Simulation summary

| crystal | space group | system | measured | method | remark | result |
|---|---|---|---|---|---|---|
| monoclinic La3Pt3InGaSn | Pm | - | - | r²SCAN+SOC | - | volume 23.1 Å³/atom |
| Zr3O | P6322 | Mo substituting for Zr, 1 in 18 | - | BEEF-vdW | - | density of states within about 0.4 eV of the Fermi level 0.702 states/eV per atom |
| tetragonal Ru4RhAl5 | P4/mmm | Fe(Ru) (site 1 of 2), substituted fraction x = 1/16 | - | r2SCAN | - | lattice constant a 2.984 Å; lattice constant c 14.89 Å; mean distance from the doped site to its 8 nearest neighbours 2.652 Å; change in volume per atom 0.145 % |
| monoclinic PtNi6Zn2 | C2/m | (100)-oriented surface, 15.1 Å slab | - | BEEF-vdW | doubtful: it includes the strain energy of another functional's geometry | surface energy 1.75 J/m2 |
| tetragonal ordered Sr2InAu3Sn3.5Ge0.5 | I-42m | - | - | r2SCAN | - | theoretical band gap 0.00 eV |
| tetragonal ordered YSc2In0.5Ga0.5C | I4/mmm | - | - | HSE06 | - | theoretical band gap 0.00 eV |
| NiRhF6 | R-3 | (10-10) surface, 5.7 Å film | - | PBEsol | - | work function 7.81 eV |
| tetragonal VN | I41md | Mn(V), substituted fraction x = 1/18 | - | r²SCAN+rVV10 | - | net spin moment of the cell 2.004 μB; largest spin moment on one atom 2.300 μB |
| tetragonal Li2PbGeSe4 | I-42m | Pb(Se)×, 32-atom cell, μi = μi(pure element) | - | PBEsol | - | formation energy 2.27 eV |
| rhombohedral AgCu2Al4 | R-3m | (0001)-oriented surface, 15.3 Å slab | - | LDA | - | work function 4.08 eV |
| Y2IrGe | P21/m | - | - | PET-OMAD-S (machine-learned potential) | - | lowest optical phonon at the zone centre (negative if imaginary) 64.22 cm⁻¹ |
| V4AlSe8 | F-43m | - | - | r2SCAN | - | lattice constant a 10.20 Å; density 5.392 g/cm³; mean distance to the nearest neighbour 2.414 Å; shortest distance between two atoms 2.396 Å |
| zinc-blende BeSe | F-43m | C substituting for Se, 1 in 27 | undoped BeSe (F-43m): band gap = 4.2 eV | HSE06 | - | theoretical widest gap near the Fermi level 3.049 eV; theoretical gap between filled and empty levels 0.000 eV; largest spin moment on one atom 0.398 μB |
| cubic WIr3 | Pm-3m | Ir(W)×, W-rich limit, 32-atom supercell | - | LDA | doubtful: it includes the strain energy of another functional's geometry | formation energy 1.47 eV |
| monoclinic ordered Sn0.25Ge0.75Se0.25Te0.75 | Cm | Ge(Sn)×, 48-atom cell, μi = μi(pure element) | - | r2SCAN | - | formation energy 0.41 eV |
| rhombohedral Rb3K2AuBi2 | R-3m | Va(Au)×, 32-atom supercell | - | HSE06 | doubtful | theoretical widest gap near the Fermi level 0.467 eV; theoretical gap between filled and empty levels 0.467 eV |
| trigonal AlNbCN | P3m1 | (11-20)-oriented surface, 8.1 Å slab | - | LDA | - | density of states within about 0.2 eV of the Fermi level 0.282 states/eV per atom |
| orthorhombic Ga5AlN6 | C222 | N(i)×, 24-atom cell, μi = μi(pure element) | - | SevenNet-0 (machine-learned potential) | - | formation energy 3.40 eV |
| Pt5AgZn4 | P4/mmm | neutral Ag-on-Pt antisite (site 3 of 3), 40-atom cell, from the pure elements | - | r²SCAN+SOC | doubtful: it includes the strain energy of another functional's geometry | formation energy 0.31 eV |
| orthorhombic Sc2Te3 | Immm | F(i)×, Te-rich limit, 45-atom supercell | - | GAM | doubtful: it includes the strain energy of another functional's geometry | formation energy -2.56 eV |
| Mn2Ga3 | P4/m | - | - | r2SCAN | - | volume 14.3 Å³/atom |
| tetragonal CaNi2Ga2 | I4/mmm | (100)-oriented surface, 4.1 Å slab | - | r2SCAN | - | work function 2.96 eV |
| Ag3Te | Pm-3m | Au substituting for Ag, 1 in 24 | - | HSE06 | - | density of states within about 0.4 eV of the Fermi level 0.190 states/eV per atom |
| ZrW2O8 | P-3m1 | sheet, 1 layer | - | HSE06+D3(BJ) | - | electron affinity 5.13 eV |